[r2SCAN+rVV10] EuCs2I2Cl2 (I4/mmm): Eu–Cl nearest-neighbor distance = 2.79 Å, Eu–I nearest-neighbor distance = 3.21 Å, Cs–Cl nearest-neighbor distance = 3.75 Å
[r²SCAN] Sm5Ge3C (P6_3/mcm): Sm–C nearest-neighbor distance = 2.55 Å, Sm–Ge nearest-neighbor distance = 3.09 Å
[r2SCAN+rVV10] C12H14Cl4N4O2Pt (P-1): N–H nearest-neighbor distance = 1.01 Å, C–H nearest-neighbor distance = 1.08 Å, C–O nearest-neighbor distance = 1.24 Å, shortest C–C distance = 1.38 Å, Pt–Cl nearest-neighbor distance = 2.31 Å
[r2SCAN+rVV10] C8H4Cu3N7 (C2/c): C–H nearest-neighbor distance = 1.08 Å, C–N nearest-neighbor distance = 1.18 Å, shortest N–N distance = 1.32 Å, shortest C–C distance = 1.38 Å, Cu–C nearest-neighbor distance = 1.92 Å, Cu–N nearest-neighbor distance = 1.94 Å
[r²SCAN] actinium copper oxide Ac2Cu2O5 (C2/m): Cu–O nearest-neighbor distance = 1.86 Å, Ac–O nearest-neighbor distance = 2.48 Å
[r2SCAN+U+rVV10] thallium manganese chloride Tl3MnCl7 (P4/mbm): Mn–Cl nearest-neighbor distance = 2.27 Å, Tl–Cl nearest-neighbor distance = 3.18 Å
[r²SCAN] CrAuGeS3 (Cmcm): Au–S nearest-neighbor distance = 2.34 Å, Cr–S nearest-neighbor distance = 2.42 Å, Ge–S nearest-neighbor distance = 2.47 Å
[r²SCAN] calcium rhodium platinum antimonide Ca2Rh3PtSb4 (P-4m2): Rh–Sb nearest-neighbor distance = 2.57 Å, Pt–Sb nearest-neighbor distance = 2.66 Å, Ca–Rh nearest-neighbor distance = 3.42 Å
[r2SCAN+U] NiPtCm2O6 (P2_1/c): Pt–O nearest-neighbor distance = 2.02 Å, Ni–O nearest-neighbor distance = 2.04 Å, nearest-neighbour distance d(Cm–O) = 2.31 Å
[r²SCAN] MnAu4 (I4/mmm): Mn–Au nearest-neighbor distance = 2.76 Å, shortest Au–Au distance = 2.89 Å
[r2SCAN+rVV10] potassium lead antimonide KPbSb (P6_3mc): Pb–Sb nearest-neighbor distance = 2.99 Å, K–Sb nearest-neighbor distance = 3.47 Å
[r²SCAN] intermetallic HfZn11Al (C2/m): shortest Zn–Zn distance = 2.51 Å, Zn–Al nearest-neighbor distance = 2.55 Å, Hf–Zn nearest-neighbor distance = 3.02 Å